Simulation summary

When a PtSe2(0001)/AgCoO2(0001) stack is calculated with r2SCAN+rVV10 (remark: this method failed a lab check: work of separation), the ideal work of separation is 1.09 J/m2. When a ZrRu(110)/Zr3GeO8(101) stack, lattice match 2 is calculated with r2SCAN+rVV10 (remark: this method failed a lab check: work of separation), the ideal work of separation is 2.87 J/m2. When an Au(111)/TbPO4(110) stack is calculated with r2SCAN+rVV10 (remark: this method failed a lab check: work of separation), the ideal work of separation is 0.613 J/m2. When Sc4O4Se3 (Amm2) is calculated with a fit to the RPA's screening (on r2SCAN's bands), the range-separation parameter is 1.31 Å⁻¹. When InAlN2 (Pna21) is calculated with r2SCAN, the ΔH_f is -0.9 eV/atom. When a vertical WSSe/SiH heterostructure of monolayers is calculated with HSE06 with r2SCAN's spin-orbit shift, the computed band gap of SiH is 2.91 eV and the computed band gap of WSSe is 1.90 eV. When WSi2N4 on HfNI is calculated with HSE06 with r2SCAN's spin-orbit shift, the computed band gap of HfNI is 1.37 eV and the computed band gap of WSi2N4 is 2.73 eV. We ran r2SCAN+rVV10 on a Si(111)/Ba5Ta4O15(0001) stack and found that its shortest interatomic distance across the interface is 3.31 Å. When a HfW2(111)/KNdTe2(0001) stack is calculated with r2SCAN+rVV10 (remark: this method failed a lab check: work of separation), the ideal work of separation is 0.405 J/m2. We ran r2SCAN+rVV10 on I41/amd Mg2NF(001) on F-43m InP(100) and found that its ideal work of separation is 1.21 J/m2, its shortest interatomic distance across the interface is 2.23 Å and its interface dipole is -1.17 eV. We ran r2SCAN+rVV10 with HSE06 band edges on a Pt2Te3(0001)/MoSe2(0001) stack (remark: this method failed a lab check: a barrier's change between two metals on one substrate) and found that its n-type SBH is 0.633 eV and its p-type SBH is 0.768 eV. When an orthorhombic CaSnO3(010)/GaAs(100) heterostructure, lattice match 2 is calculated with r2SCAN+rVV10 with HSE06 band edges, the hole barrier from CaSnO3 into GaAs is -2.72 eV and the electron barrier from GaAs into CaSnO3 is 0.182 eV. When a TiSi2(010) (Fddd)/AlGaN2(100) [wurtzite (11-20)] stack is calculated with r2SCAN+rVV10 (remark: this method failed a lab check: work of separation), the ideal work of separation is 2.46 J/m2. We ran r2SCAN+rVV10 with HSE06 band edges on F-43m AlP(110) on P63mc MgTe(11-20) and found that its hole barrier from AlP into MgTe is 0.267 eV and its electron barrier from MgTe into AlP is -0.581 eV. We ran r2SCAN+rVV10 with HSE06 band edges on a Lu2Sn2O7(110)/KTaO3(110) heterostructure and found that its hole barrier from Lu2Sn2O7 into KTaO3 is -0.591 eV and its electron barrier from KTaO3 into Lu2Sn2O7 is 0.431 eV. We ran HSE06 + spin-orbit coupling on the In0.0625Ga0.9375As0.6875Sb0.3125/In0.5Ga0.5As interface, pseudomorphic on InP(001) and found that its electron barrier from In0.0625Ga0.9375As0.6875Sb0.3125 into In0.5Ga0.5As is -0.273 eV, its hole barrier from In0.0625Ga0.9375As0.6875Sb0.3125 into In0.5Ga0.5As is 0.319 eV, its computed band gap of In0.0625Ga0.9375As0.6875Sb0.3125 is 0.605 eV and its computed band gap of In0.5Ga0.5As is 0.652 eV. When the BiOI monolayer/TaS2 interface is calculated with r2SCAN+rVV10, the work of adhesion W_adh for rigid separation is 0.253 J/m2, the vertical distance between the monolayer and the surface is 3.42 Å, the WF of the contact is 6.11 eV and the sheet-induced vacuum level shift is -0.149 eV. We ran r2SCAN+rVV10 on a Zr(10-10)/Bi12GeO20(100) stack and found that its shortest interatomic distance across the interface is 1.93 Å and its interface dipole is -0.167 eV. We ran r2SCAN+rVV10 on a Pt(100)/LaInO3(100) stack and found that its shortest interatomic distance across the interface is 2.04 Å and its interface dipole is 1.39 eV. We ran r2SCAN+rVV10 on a Sr2Si(100)/4H SiC(10-10) stack and found that its ideal work of separation is 1.74 J/m2, its shortest interatomic distance across the interface is 2.52 Å and its interface dipole is -2.97 eV. We ran a dielectric-dependent hybrid + spin-orbit coupling on the β-Al0.75Ga1.25O3/β-Al1.25Ga0.75O3 interface, pseudomorphic on β-Al0.75Ga1.25O3(−201) (remark: this method failed a lab check: barrier for holes) and found that its hole barrier from β-Al0.75Ga1.25O3 into β-Al1.25Ga0.75O3 is 0.155 eV. When Si0.59375Ge0.40625/Si0.40625Ge0.59375 on Si0.5Ge0.5(001) is calculated with HSE06 + spin-orbit coupling, the electron barrier from Si0.59375Ge0.40625 into Si0.40625Ge0.59375 is 0.187 eV, the hole barrier from Si0.59375Ge0.40625 into Si0.40625Ge0.59375 is -0.156 eV, the computed band gap of Si0.59375Ge0.40625 is 0.924 eV and the computed band gap of Si0.40625Ge0.59375 is 0.955 eV. When the Ru(0001)/Ta2C(0001) interface is calculated with r2SCAN+rVV10, the ideal work of separation is 6.19 J/m2, the effective work of adhesion min(W_sep, 2γ_metal) is 6.19 J/m2, the wetting angle θ is 24.7 ° and the interface distance d_int is 2.26 Å. We ran r2SCAN on sodalite-type Cd4Al6O12Te and found that its ΔH_f is -2.5 eV/atom.